First-principles data

- Rh6In2N (Fm-3m): DFT-r2SCAN shear modulus of elasticity 87.0 GPa, tensile modulus 231 GPa, transverse contraction ratio 0.33, density 11.2 g/cm³, B 222 GPa, A_U 0.42
- RbNp(AsO4)2 (R-3): r²SCAN+U ΔH_f -2.1 eV per atom